Au2Zn2In (space group P4/mbm, no. 127) | HISS+SOC | average DOS within approximately ±0.2 eV of the Fermi level: 0.207 states/eV per atom
Rb4Fe2S5 (space group P-1, no. 2), neutral Cu_i, supercell of 44 atoms | HSE (remark: not the ground state) | average DOS within approximately ±0.4 eV of the Fermi level: 0.146 states/eV per atom | spin polarisation of the electronic states near the Fermi level: 47.89 % | net μ_spin per cell: 29.01 μ_B | largest local spin magnetic moment μ_spin: 3.616 μ_B
L12 Fe3Ga (space group Pm-3m), Mo substituting for Fe, 1 in 24 | GGA-PBEsol | average DOS within approximately ±0.4 eV of the Fermi level: 0.727 states/eV per atom | spin polarisation of the electronic states near the Fermi level: -17.46 % | net μ_spin per cell: 50.2 μ_B | largest local spin magnetic moment μ_spin: 2.388 μ_B
Zr2ZnIn (space group P4/mmm, no. 123), (110) slab, 4.3 Å thick film | r²SCAN | surface energy γ: 1.5 J m-2
Ni4ZnAl3 (space group P4/mmm, no. 123), Pb_Al (site 1 of 2), site fraction 1/12 | r²SCAN+SOC | average DOS within approximately ±0.4 eV of the Fermi level: 0.441 states/eV per atom
HfTi2SiO8 (space group Imm2, no. 44) | HSE | average volume per atom: 10 Å^3/atom
Cu2CdSnTe4 (space group I-42m), P substituting for Cu, 1 in 8 | GGA-PBEsol | length of lattice vector a: 6.167 Å | unit-cell edge length c: 12.42 Å | mean distance between the dopant and its 4 nearest neighbours: 2.741 Å | change in cell volume per atom: 0.232 %
Co4Ga3Ge (space group P4/mmm, no. 123), (110) slab, 10.0 Å thick film | HSE12 | average DOS within approximately ±0.2 eV of the Fermi level: 0.163 states/eV per atom | spin polarisation of the electronic states near the Fermi level: 34.38 % | largest local spin magnetic moment μ_spin: 1.863 μ_B
MgYAg6 (space group C2/m, no. 12), Ta_Y, site fraction 1/4 | r²SCAN | substitutional energy: 2.6 eV
Mn2AuN (space group R-3m, no. 166) | WC (remark: doubtful: it includes the strain energy of another functional's geometry) | formation energy: -0.4 eV atom⁻¹
SiGe (space group Cm, no. 8), (010) slab, H-passivated thin film, t = 5.9 Å | HSE06@PBE | computed bandgap: 2.1 eV [measured: Si0.5Ge0.5 (alloy, amorphous): optical gap = 1.43 eV (film, hydrogenated a-Si,Ge:H, about 50 at.% Ge, magnetron sputtered, Tauc plot)]
Ba3Pt7Cu2 (space group R-3m, no. 166), neutral Pt_Cu, 36-atom host supercell, chemical potentials taken from the elemental phases | HSE (remark: doubtful: it includes the strain energy of another functional's geometry) | energy of formation: 0.1 eV